DFT results

Formula, Space group, System, Functional, Remark, Maximum potential energy along the trajectory relative to the perfect crystal [eV]
Si3N4, -, "primary knock-on silicon atom, β-Si3N4 type, PKA coordinated by 4 N, 182-atom supercell, 0 K, recoil direction about 3° from [-1010] and 55° from the direction to a bonded neighbor, impact parameter 0.9 Å with the N atom 3.2 Å ahead, PKA energy 74 eV, single trajectory", HSE06 on r²SCAN geometries, not checked against measurements, 55.14
AlN, P6_3mc, "primary knock-on aluminum atom, wurtzite phase, primary knock-on atom with 4 N nearest neighbors, 192-atom simulation cell, T = 0 K, initial velocity along [0.91 -0.22 -0.69 -1], 48° from the vector to a nearest neighbor, aimed 0.9 Å wide of the N atom 4.3 Å ahead, one 42.8 eV recoil event", PBEsol on r²SCAN geometries, not checked against measurements, 30.21
Si, Fd-3m, "primary knock-on silicon atom, single 13.1 eV recoil along [-0.46 -1 -0.53] in a 144-atom cell at 0 K, 4-fold Si coordination, launched 60° from the vector to a bonded neighbour, initial line of flight passing 0.8 Å from the Si atom 4.4 Å ahead", PBEsol on r²SCAN geometries, not checked against measurements, 9.52
MgO, Fm-3m, "primary knock-on oxygen atom, single 35.7 eV recoil along [0.59 -0.85 -1] in a 184-atom cell at 0 K, 6-fold Mg coordination, launched 46° from the vector to a bonded neighbour, initial line of flight passing 0.8 Å from the Mg atom 3.5 Å ahead", HSE06 on r²SCAN geometries, not checked against measurements, 27.33